Computed values

(2×1) Si(100) with one hydrogen atom chemisorbed on each atom of the surface dimers, etch step (*Si)2(*SiH)Si(OH) + H2O(g) + NH3(g) → (*Si)(*SiH)Si(OH)2 + *SiH + NH3(g) (H2O breaking the Si-Si back bond, with NH3 as the proton's relay), supercell cross-section 1.18 nm² by r²SCAN+rVV10 (remark: the saddle covers only a later part of the step) -> Si-O distance at the transition state (a bond that the reaction forms) 1.67 Å, N-H distance at the transition state (a bond that the reaction forms) 1.02 Å, Si-H distance at the transition state (a bond that the reaction forms) 1.75 Å, oxygen–hydrogen separation in the transition state for the bond that breaks 2.00 Å, nitrogen–hydrogen separation in the transition state for the bond that breaks 1.41 Å, scissile Si–Si bond length in the transition-state geometry 3.43 Å
α-cristobalite SiO₂(101) slab terminated by 4.9 single Si–OH groups per nm² of surface, etch step (*O)Si(CH3)3 + H2O(g) → *OH + Si(CH3)3(OH)(g) (H2O breaking the last Si-O back bond), supercell cross-section 1.63 nm² by r²SCAN+rVV10 -> Si-O distance at the transition state (a bond that the reaction forms) 1.90 Å, O-H distance at the transition state (a bond that the reaction forms) 1.52 Å, oxygen–hydrogen separation in the transition state for the bond that breaks 1.02 Å, silicon–oxygen separation in the transition state for the bond that breaks 2.04 Å